Simulation summary

formula & space group & theory & refractive index in the long-wavelength limit & electronic contribution to the dielectric constant & index of refraction n for 589 nm light & Δn (long-wavelength limit) & refractive-index anisotropy at 589 nm & reciprocal dispersive power \\
\hline
C$_{13}$H$_{8}$O$_{3}$S & #15 & r²SCAN+rVV10 shifted to the HSE06 gap & 1.91 & 3.63 & 1.98 & 0.476 & 0.566 & 15 \\